Computed values

* TaMo₄Sb₄ (I4/m): r²SCAN volume 20.0 Å³/atom
* BaPtTe (P6₃/mmc): r²SCAN volume 29.2 Å³/atom